DFT results

CoBeSiO₄ (I4̄, #82) / r2SCAN+U / site magnetic moment (max.) 2.56 μ_B / volume magnetization μ_0M 0.00 T / energy of the lowest non-ferromagnetic order relative to the ferromagnetic state -3 meV per magnetic atom
sodium barium orthovanadate (P3, #143) / r2SCANh / total magnetic moment per atom 0.00 μB/atom